Computed values

(011) N6Sr surface (#70), top layer N, then N, N and Sr by DFT-r2SCAN => surface energy σ 0.24 J m-2
ferroelectric LiTaO3 (R3c), C on O's site, in the growth that favours it most by r2SCAN with HSE06 band edges (remark: further charges may be stable) => formation energy at the VBM for charge state +4 -8.91 eV, formation energy at the VBM for charge state +3 -5.22 eV, formation energy at the VBM for charge state +2 -1.81 eV, formation energy at the VBM for charge state 0 5.09 eV, formation energy at the VBM for charge state -1 8.12 eV, formation energy at the VBM for charge state -2 11.51 eV
AgBaFS (#129), v_S by DD-RSH-CAM (remark: further charges may be stable) => E(2+/+) - E_VBM 1.50 eV, E_CBM - E(2+/+) 1.86 eV, E(+/0) - E_VBM 1.51 eV, donor ionization energy (+/0) 1.85 eV
alpha-GaN, Sn_Ga by DFT-HSE06 (remark: further charges may be stable) => donor ionization energy (+/0) 0.03 eV
O6Ru2Sr (#162), neutral v_O, O-rich limit by DFT-r2SCAN => E_form 3.25 eV
InAlN2 (I-42d), N on Al's site, in equilibrium with the phases into which the crystal would decompose by r2SCAN with HSE06 band edges => formation energy at the VBM for charge state +2 4.09 eV, formation energy at the VBM for charge state +1 5.25 eV, formation energy at the VBM for charge state 0 7.59 eV
Mg4TeSe3 (R3m), Mg vacancy, site 3a at 0 0 0, in the growth that favours it most by r2SCAN+rVV10 with HSE06 band edges (remark: further charges may be stable) => formation energy with the Fermi level at midgap 0.98 eV
Sc2Te3 (Immm), (001) surface, ending in half a plane of Te over Sc, from the bulk band edges by DFT-HSE06 => electron affinity 5.02 eV
HfO2 (Pca21), Ta on Hf's site next to Y on Hf's site by DFT-HSE06 (remark: some electrons of Ta_Hf–Y_Hf(-4) may be the host's own) => net magnetic moment of the defect with charge -4 0 μ_B
příbramite (CuSbSe2), v_Sb, optimal growth conditions for forming the defect by r2SCAN+rVV10 with HSE06 band edges (remark: further charges may be stable) => formation energy at the VBM for charge state +1 1.51 eV, formation energy at the VBM for charge state -3 2.44 eV
LaPd1.5Cu0.5Si2 (#139), random solid solution by DFT-r2SCAN => average Cu–Si nearest-neighbor distance 2.46 angstrom, average Pd–Si nearest-neighbor distance 2.49 angstrom
MoSSe (#164), v_S by DD-RSH-CAM => acceptor ionization energy (0/-) 0.86 eV, E_CBM - E(0/-) 0.38 eV